[scalar-relativistic PBE0] B–Hf pair (neutral atoms, isolated), lowest-energy electronic solution found, classical scattering integral over the repulsive part of the pair potential, energy as ECM (remark: not checked against measurements): transport cross section at 100 eV = 2.48 Å², transport cross section at 300 eV = 1.45 Å², transport cross section at 1000 eV = 0.698 Å², transport cross section at 3000 eV = 0.318 Å²
[scalar-relativistic LDA] N–Sr pair (neutral atoms, isolated), lowest-energy electronic solution found, classical scattering integral over the repulsive part of the pair potential, energy as ECM (remark: not checked against measurements): transport cross section at 100 eV = 2.54 Å², transport cross section at 300 eV = 1.52 Å², transport cross section at 1000 eV = 0.711 Å², transport cross section at 3000 eV = 0.312 Å²
[scalar-relativistic PBE0] an isolated pair of neutral V and Zr atoms, lowest electronic state found, classical scattering by the repulsive part of the potential, by centre-of-mass energy (remark: not checked against measurements): transport cross section at 100 eV = 3.72 Å², transport cross section at 300 eV = 2.39 Å², transport cross section at 1000 eV = 1.32 Å², transport cross section at 3000 eV = 0.659 Å²
[scalar-relativistic CCSD(T)] K–Te pair (neutral atoms, isolated), lowest-energy electronic solution found, classical scattering integral over the repulsive part of the pair potential, energy as ECM (remark: not checked against measurements): transport cross section at 100 eV = 4.94 Å², transport cross section at 300 eV = 2.90 Å², transport cross section at 1000 eV = 1.45 Å², transport cross section at 3000 eV = 0.708 Å²
[scalar-relativistic ωB97M-V] Sc–As pair (neutral atoms, isolated), lowest-energy electronic solution found, classical scattering integral over the repulsive part of the pair potential, energy as ECM (remark: not checked against measurements): transport cross section at 100 eV = 3.88 Å², transport cross section at 300 eV = 2.31 Å², transport cross section at 1000 eV = 1.14 Å², transport cross section at 3000 eV = 0.568 Å²
[scalar-relativistic ωB97M-V] Ag–Cs pair (neutral atoms, isolated), lowest-energy electronic solution found, classical scattering integral over the repulsive part of the pair potential, energy as ECM (remark: not checked against measurements): transport cross section at 100 eV = 5.48 Å², transport cross section at 300 eV = 3.59 Å², transport cross section at 1000 eV = 2.06 Å², transport cross section at 3000 eV = 1.11 Å²
[scalar-relativistic MP2] Cr–Fe pair (neutral atoms, isolated), lowest-energy electronic solution found, classical scattering integral over the repulsive part of the pair potential, energy as ECM (remark: not checked against measurements; less sure, as one determinant describes the pair poorly; far from CCSD(T), as second order isn't enough): transport cross section at 100 eV = 2.80 Å², transport cross section at 300 eV = 1.79 Å², transport cross section at 1000 eV = 0.998 Å², transport cross section at 3000 eV = 0.521 Å²
[scalar-relativistic ωB97M-V] P–Rb pair (neutral atoms, isolated), lowest-energy electronic solution found, classical scattering integral over the repulsive part of the pair potential, energy as ECM (remark: not checked against measurements): transport cross section at 100 eV = 4.01 Å², transport cross section at 300 eV = 2.31 Å², transport cross section at 1000 eV = 1.09 Å², transport cross section at 3000 eV = 0.513 Å²
[scalar-relativistic MP2] an isolated pair of neutral Rh and Bi atoms, lowest electronic state found, classical scattering by the repulsive part of the potential, by centre-of-mass energy (remark: not checked against measurements; far from CCSD(T), as second order isn't enough): transport cross section at 100 eV = 5.73 Å², transport cross section at 300 eV = 3.80 Å²
[scalar-relativistic MP2] Se–Bi pair (neutral atoms, isolated), lowest-energy electronic solution found, classical scattering integral over the repulsive part of the pair potential, energy as ECM (remark: not checked against measurements): transport cross section at 100 eV = 5.30 Å², transport cross section at 300 eV = 3.40 Å²
[scalar-relativistic LDA] Ar–Pb pair (neutral atoms, isolated), lowest-energy electronic solution found, classical scattering integral over the repulsive part of the pair potential, energy as ECM (remark: not checked against measurements): transport cross section at 100 eV = 4.86 Å², transport cross section at 300 eV = 2.92 Å², transport cross section at 1000 eV = 1.56 Å², transport cross section at 3000 eV = 0.799 Å²
[scalar-relativistic LDA] K–Pd pair (neutral atoms, isolated), lowest-energy electronic solution found, classical scattering integral over the repulsive part of the pair potential, energy as ECM (remark: not checked against measurements): transport cross section at 100 eV = 3.85 Å², transport cross section at 300 eV = 2.41 Å², transport cross section at 1000 eV = 1.32 Å², transport cross section at 3000 eV = 0.654 Å²
[scalar-relativistic Hartree-Fock] an isolated pair of neutral Zn and Br atoms, lowest electronic state found, classical scattering by the repulsive part of the potential, by centre-of-mass energy (remark: not checked against measurements): transport cross section at 100 eV = 3.83 Å², transport cross section at 300 eV = 2.39 Å², transport cross section at 1000 eV = 1.35 Å², transport cross section at 3000 eV = 0.694 Å²
[scalar-relativistic r²SCAN] Sc–Cs pair (neutral atoms, isolated), lowest-energy electronic solution found, classical scattering integral over the repulsive part of the pair potential, energy as ECM (remark: not checked against measurements): transport cross section at 100 eV = 5.06 Å², transport cross section at 300 eV = 2.99 Å², transport cross section at 1000 eV = 1.49 Å², transport cross section at 3000 eV = 0.752 Å²
[scalar-relativistic Hartree-Fock] an isolated pair of neutral N and Cl atoms, lowest electronic state found, classical scattering by the repulsive part of the potential, by centre-of-mass energy (remark: not checked against measurements): transport cross section at 100 eV = 2.04 Å², transport cross section at 300 eV = 1.15 Å², transport cross section at 1000 eV = 0.467 Å², transport cross section at 3000 eV = 0.182 Å²
[scalar-relativistic ωB97M-V] an isolated pair of neutral Ni and Ag atoms, lowest electronic state found, classical scattering by the repulsive part of the potential, by centre-of-mass energy (remark: not checked against measurements): transport cross section at 100 eV = 4.17 Å², transport cross section at 300 eV = 2.60 Å², transport cross section at 1000 eV = 1.42 Å², transport cross section at 3000 eV = 0.776 Å²
[scalar-relativistic CCSD(T)] an isolated pair of neutral Sr and Hf atoms, lowest electronic state found, classical scattering by the repulsive part of the potential, by centre-of-mass energy (remark: not checked against measurements): transport cross section at 100 eV = 5.13 Å², transport cross section at 300 eV = 3.24 Å², transport cross section at 1000 eV = 1.81 Å², transport cross section at 3000 eV = 1.01 Å²
[scalar-relativistic PBE0] Xe–Hf pair (neutral atoms, isolated), lowest-energy electronic solution found, classical scattering integral over the repulsive part of the pair potential, energy as ECM (remark: not checked against measurements): transport cross section at 100 eV = 6.03 Å², transport cross section at 300 eV = 3.76 Å², transport cross section at 1000 eV = 2.11 Å², transport cross section at 3000 eV = 1.18 Å²
[scalar-relativistic Hartree-Fock] an isolated pair of neutral Na and Ba atoms, lowest electronic state found, classical scattering by the repulsive part of the potential, by centre-of-mass energy (remark: not checked against measurements): transport cross section at 100 eV = 4.07 Å², transport cross section at 300 eV = 2.28 Å², transport cross section at 1000 eV = 1.14 Å², transport cross section at 3000 eV = 0.531 Å²
[scalar-relativistic ωB97M-V] neutral Zn atom interacting with a second neutral Zn atom in vacuum, lowest-energy electronic solution found, classical scattering integral over the repulsive part of the pair potential, energy as ECM (remark: not checked against measurements): transport cross section at 100 eV = 3.65 Å², transport cross section at 300 eV = 2.29 Å², transport cross section at 1000 eV = 1.22 Å², transport cross section at 3000 eV = 0.616 Å²
[scalar-relativistic r²SCAN] an isolated pair of neutral Y and Sn atoms, lowest electronic state found, classical scattering by the repulsive part of the potential, by centre-of-mass energy (remark: not checked against measurements): transport cross section at 100 eV = 5.40 Å², transport cross section at 300 eV = 3.33 Å², transport cross section at 1000 eV = 1.85 Å², transport cross section at 3000 eV = 0.981 Å²
[scalar-relativistic LDA] Ca–Pd pair (neutral atoms, isolated), lowest-energy electronic solution found, classical scattering integral over the repulsive part of the pair potential, energy as ECM (remark: not checked against measurements): transport cross section at 100 eV = 3.81 Å², transport cross section at 300 eV = 2.41 Å², transport cross section at 1000 eV = 1.34 Å², transport cross section at 3000 eV = 0.671 Å²
[scalar-relativistic ωB97M-V] Cr–Ge pair (neutral atoms, isolated), lowest-energy electronic solution found, classical scattering integral over the repulsive part of the pair potential, energy as ECM (remark: not checked against measurements): transport cross section at 100 eV = 3.68 Å², transport cross section at 300 eV = 2.24 Å², transport cross section at 1000 eV = 1.14 Å², transport cross section at 3000 eV = 0.580 Å²
[scalar-relativistic LDA] O–Zn pair (neutral atoms, isolated), lowest-energy electronic solution found, classical scattering integral over the repulsive part of the pair potential, energy as ECM (remark: not checked against measurements): transport cross section at 100 eV = 2.20 Å², transport cross section at 300 eV = 1.26 Å², transport cross section at 1000 eV = 0.616 Å², transport cross section at 3000 eV = 0.278 Å²
[scalar-relativistic MP2] Fe–Br pair (neutral atoms, isolated), lowest-energy electronic solution found, classical scattering integral over the repulsive part of the pair potential, energy as ECM (remark: not checked against measurements; less sure, as one determinant describes the pair poorly): transport cross section at 100 eV = 3.71 Å², transport cross section at 300 eV = 2.34 Å², transport cross section at 1000 eV = 1.27 Å²
[scalar-relativistic LDA] an isolated pair of neutral V and Ta atoms, lowest electronic state found, classical scattering by the repulsive part of the potential, by centre-of-mass energy (remark: not checked against measurements): transport cross section at 100 eV = 3.77 Å², transport cross section at 300 eV = 2.52 Å², transport cross section at 1000 eV = 1.47 Å², transport cross section at 3000 eV = 0.799 Å²
[scalar-relativistic ωB97M-V] an isolated pair of neutral Ge and Tl atoms, lowest electronic state found, classical scattering by the repulsive part of the potential, by centre-of-mass energy (remark: not checked against measurements): transport cross section at 100 eV = 4.88 Å², transport cross section at 300 eV = 3.19 Å², transport cross section at 1000 eV = 1.81 Å², transport cross section at 3000 eV = 0.998 Å²
[scalar-relativistic Hartree-Fock] F–Ru pair (neutral atoms, isolated), lowest-energy electronic solution found, classical scattering integral over the repulsive part of the pair potential, energy as ECM (remark: not checked against measurements): transport cross section at 100 eV = 2.76 Å², transport cross section at 300 eV = 1.64 Å², transport cross section at 1000 eV = 0.860 Å², transport cross section at 3000 eV = 0.399 Å²
[scalar-relativistic ωB97M-V] In–Hf pair (neutral atoms, isolated), lowest-energy electronic solution found, classical scattering integral over the repulsive part of the pair potential, energy as ECM (remark: not checked against measurements): transport cross section at 100 eV = 5.46 Å², transport cross section at 300 eV = 3.48 Å², transport cross section at 1000 eV = 2.01 Å², transport cross section at 3000 eV = 1.13 Å²
[scalar-relativistic ωB97M-V] C–Rh pair (neutral atoms, isolated), lowest-energy electronic solution found, classical scattering integral over the repulsive part of the pair potential, energy as ECM (remark: not checked against measurements): transport cross section at 100 eV = 2.28 Å², transport cross section at 300 eV = 1.43 Å², transport cross section at 1000 eV = 0.696 Å², transport cross section at 3000 eV = 0.306 Å²
[scalar-relativistic LDA] As–Kr pair (neutral atoms, isolated), lowest-energy electronic solution found, classical scattering integral over the repulsive part of the pair potential, energy as ECM (remark: not checked against measurements): transport cross section at 100 eV = 4.40 Å², transport cross section at 300 eV = 2.64 Å², transport cross section at 1000 eV = 1.43 Å², transport cross section at 3000 eV = 0.747 Å²
[scalar-relativistic CCSD(T)] V–Ag pair (neutral atoms, isolated), lowest-energy electronic solution found, classical scattering integral over the repulsive part of the pair potential, energy as ECM (remark: not checked against measurements; less sure, as one determinant describes the pair poorly): transport cross section at 100 eV = 4.03 Å², transport cross section at 300 eV = 2.50 Å², transport cross section at 1000 eV = 1.38 Å², transport cross section at 3000 eV = 0.722 Å²